Within r2SCAN+rVV10, Pmmn Ag3Sn(001) on Fm-3m LaP(100) is found to have a minimum interfacial distance of 2.53 Å and an interface dipole barrier of 0.91 eV. SrIn2P2(0001) with an AuSn(10-10) overlayer was studied in r2SCAN+rVV10 (remark: this method failed a lab check: work of separation), where its work of separation equals 1.43 J/m2. Within r2SCAN+rVV10 with HSE06 band edges, a c-BN(100)/Gd2Ti2O7(100) heterostructure (remark: 4f levels left out) is found to have a valence band step from Gd2Ti2O7 to BN of 1.82 eV and a conduction band step from Gd2Ti2O7 to BN of 3.12 eV. Within r2SCAN+rVV10 with HSE06 band edges, a Pt3Sn(111)/zinc blende-type BN(110) stack is found to have a ΦBn of 2.80 eV. a CuAu(101)/NiSi(210) stack was studied in r2SCAN+rVV10, where its work of separation equals 2.65 J/m2, its work of adhesion Wad (at most 2γ_metal) equals 2.65 J/m2, its Young–Dupré contact angle equals 28 degrees and its interface distance d_int equals 1.59 Å. Within r2SCAN, Hf5Si3 on Si(001), with segregated Ti is found to have an interfacial energy of 0.68 J/m2. Within r2SCAN+rVV10, AlGa3N4(010) [wurtzite (11-20)] with a Ta2O5(110) overlayer is found to have a work of separation of 1.54 J/m2, a minimum interfacial distance of 1.80 Å and an interface dipole barrier of -0.16 eV. an YOF(0001)/SnO2(100) heterostructure was studied in r2SCAN+rVV10 with HSE06 band edges, where its valence band step from SnO2 to YOF equals 0.61 eV and its conduction band step from SnO2 to YOF equals 4.42 eV.